{"formula": "α-cristobalite SiO2(101) with 4.9 single silanols per nm²", "case": "band of the O-H stretch of OH bonded to Si (one mode per cell) at the reacting site after the step O-H* + SiMe3(OEt) → O-SiMe2(OEt)* + CH4, 1.6 nm² cell", "xc": "DFT-PBEsol", "remark": "the product may have lower forms", "mean internuclear distance r of the bonds taking part in the stretch [angstrom]": 0.977}
{"formula": "Si(100)-(2×1), with one H on each dimer atom", "case": "band of the C-C stretch of CH3 bonded to C (mixed with the symmetric N-C stretch of CH2 bonded to C and N; the 2nd highest in wavenumber of 3 such; one mode per cell) at the reacting site after the step Si-H* + Hf(NEt2)4 → Si-Hf(NEt2)3* + HNEt2, 1.2 nm² cell", "xc": "rev-vdW-DF2", "remark": "the product may have lower forms", "mean internuclear distance r of the bonds taking part in the stretch [angstrom]": 1.530}
{"formula": "β-Si₃N₄(0001) covered with NH₂ (6.0 nm⁻²) and NH (6.0 nm⁻²)", "case": "band of the Si-Cl stretch of Cl bonded to Si (one mode per cell) at the reacting site after the step N-H* + SiMe3Cl → N-SiMe2Cl* + CH4, 1.5 nm² surface cell", "xc": "rev-vdW-DF2", "remark": "the product may have lower forms", "mean internuclear distance r of the bonds taking part in the stretch [angstrom]": 2.122}
{"formula": "clean monoclinic HfO₂(-111) surface", "case": "band of the Hf-O stretch of O bonded to Hf and Mo (mixed with the Mo-Cl stretch of Cl bonded to Mo; one mode per cell) at the reacting site after the step MoCl5 → MoCl4* + Cl*, 1.3 nm² surface cell", "xc": "DFT-PBEsol", "remark": "the product may have lower forms", "mean internuclear distance r of the bonds taking part in the stretch [angstrom]": 2.204}